HSE06 hybrid DFT gives orthorhombic tungsten vanadium boride W2VB4 (Immm) (remark: without LO-TO splitting) a top optical phonon of 939 cm⁻¹. DFT (PBEsol) gives trigonal intermetallic RhCuAl (P-3m1) (remark: without LO-TO splitting) a top optical phonon of 318 cm⁻¹.